First-principles data

Mg2TiS4 (space group P-3m1) by GGA-PBEsol (remark: without LO-TO splitting) -> top zone-centre optical mode 447 1/cm
BaSrO2 (space group P4/mmm) by HISS -> bulk modulus B0 88 GPa
C6H5FN2 (space group P-1), at 3 GPa by r²SCANh -> calculated energy band gap 4.23 eV
VCdBr4 (space group C2/m), ↑↑↓ spin order by DSH -> calculated energy band gap 4.25 eV
chrysene (C18H12), external pressure of 1 GPa by SCC-DFTB+LJ (tight binding) (remark: doubtful) -> mh* (harmonic average over directions) 7.887 m0
LiHg2InSe2S2 (space group P-4), -1% equibiaxial strain in (001) by r²SCAN -> volume 25.8 Å³ per atom
Y3CoAlS7 (space group P6_3) by r²SCAN -> largest on-site spin moment 1.862 Bohr magnetons
Au6Si (space group P4/mmm) by BEEF-vdW (remark: doubtful) -> D(E) averaged from about 0.2 eV below to about 0.2 eV above EF 0.322 states/eV per atom